Task: estimate the harmonic transition-state theory on RPBE//rev-vdW-DF2 result for the surface reaction CH3CH2I_ads → CH3CHI_ads + H_ads on Ru(0001) with 4.9 × 10¹⁴ cm⁻² of preadsorbed I (1.02 nm² of surface per periodic cell) (remark: the reactant is unbound in this method, so this means little).
Answer: decadic logarithm of the forward rate coefficient in s⁻¹ at 200 °C -2.6, decadic logarithm of the forward rate coefficient in s⁻¹ at 300 °C 0.0 and decadic logarithm of the forward rate coefficient in s⁻¹ at 400 °C 1.8

Q: What does harmonic transition-state theory on optB88-vdW//rev-vdW-DF2 give for the reaction Rh(Me-amd)(CO)2* → Rh(Me-amd)(CO)* + CO* on Rh(111) precovered with 5.7 NH per nm² (1.57 nm² cell, Me-amd: N,N'-dimethylacetamidinate) (remark: the same calculation in rev-vdW-DF2 missed its lab check on clean surfaces' barriers; may be too fast, as any rise to the separated fragments isn't counted)?
A: The decadic logarithm of the forward rate coefficient in s⁻¹ at 200 °C is 10.0, the decadic logarithm of the forward rate coefficient in s⁻¹ at 300 °C is 10.5, the decadic logarithm of the forward rate coefficient in s⁻¹ at 400 °C is 10.9 and the log10 of the probability of reaction per impinging gas molecule at 300 °C, provided the layer does not block it is 0.0.